Calculated properties

With PBEsol, we obtain for the band of the Si-Si stretch of SiH2 bonded to two Si (mixed with the Si-Si stretch of SiH3 bonded to Si; motion of the slab's own bonds; one mode per cell) at the reacting site after the step Si2H6(g) → Si2H5* + H* (at the two atoms of one dimer (bare Si and bare Si)) on H/Si(001)-(2×1) (fully covered apart from the reacting sites) (lateral cell size 2.4 nm²) (remark: not checked against measurements; the product may have lower forms; rough, from few k-points) an infrared intensity (per cell, summed over both in-plane directions) of 5.3 km/mol.
With PBEsol, we obtain for the band of the symmetric Ru-C stretch of CH bonded to two C and Ru (one mode per cell) at the reacting site after the step O-H* + Ru(EtCp)(dmpd) → O-Ru(EtCp)* + Hdmpd (dmpd = 2,4-dimethylpentadienyl) on α-cristobalite SiO2(101) with 4.9 single silanols per nm² (1.6 nm² cell) (remark: not checked against measurements; the product may have lower forms; less sure, as it couples to atoms that were held) an infrared intensity (per cell, field normal to the surface) of 2.3 km/mol.